Computed values

* A15 Nb₃Ge: PBEsol+DMFT largest long-lived d-shell local moment in the paramagnetic state 0.150 μ_B, largest unscreened (instantaneous) d-shell local moment 1.729 μ_B, mass enhancement m*/m 1.117
* VSi (P2₁3, no. 198): PBEsol+DMFT largest long-lived d-shell local moment in the paramagnetic state 0.151 μ_B, largest unscreened (instantaneous) d-shell local moment 1.869 μ_B, mass enhancement m*/m 1.246
* RuAg₃Co₂ (P3m1, no. 156), with the lattice vectors of RuNi₃Co₂: PBEsol+DMFT largest long-lived d-shell local moment in the paramagnetic state 0.603 μ_B, largest unscreened (instantaneous) d-shell local moment 1.532 μ_B, mass enhancement m*/m 1.716
* MnFeCo₆ (Cmmm, no. 65): PBEsol+DMFT largest long-lived d-shell local moment in the paramagnetic state 1.257 μ_B, largest unscreened (instantaneous) d-shell local moment 2.414 μ_B, mass enhancement m*/m 2.035
* Mn₂B (I4/mcm, no. 140): PBEsol+DMFT largest long-lived d-shell local moment in the paramagnetic state 0.353 μ_B, largest unscreened (instantaneous) d-shell local moment 1.979 μ_B, mass enhancement m*/m 1.469
* CdMnSSe (Pmm2, no. 25): PBEsol+DMFT largest long-lived d-shell local moment in the paramagnetic state 4.780 μ_B, largest unscreened (instantaneous) d-shell local moment 4.802 μ_B
* RbCuF6 (R-3), on the lattice of RbAuF6: PBEsol+DMFT largest long-lived d-shell local moment in the paramagnetic state 0.000 μ_B, largest unscreened (instantaneous) d-shell local moment 1.104 μ_B
* MnFe3Pb4 (R3): PBEsol+DMFT largest long-lived d-shell local moment in the paramagnetic state 3.569 μ_B, largest unscreened (instantaneous) d-shell local moment 3.699 μ_B
* V₃CP (Cmcm, no. 63), -0.5% equibiaxial strain in (001): PBEsol+DMFT largest long-lived d-shell local moment in the paramagnetic state 0.166 μ_B, largest unscreened (instantaneous) d-shell local moment 1.813 μ_B, mass enhancement m*/m 1.230
* Fe₂AuNi₄ (Imm2, no. 44): PBEsol+DMFT largest long-lived d-shell local moment in the paramagnetic state 2.397 μ_B, largest unscreened (instantaneous) d-shell local moment 2.669 μ_B
* Co₂Ni₃Al₃ (Amm2, no. 38): PBEsol+DMFT largest long-lived d-shell local moment in the paramagnetic state 0.727 μ_B, largest unscreened (instantaneous) d-shell local moment 1.510 μ_B, mass enhancement m*/m 2.007
* Co₂Pd₂Mn (I4mm, no. 107): PBEsol+DMFT largest long-lived d-shell local moment in the paramagnetic state 3.616 μ_B, largest unscreened (instantaneous) d-shell local moment 3.766 μ_B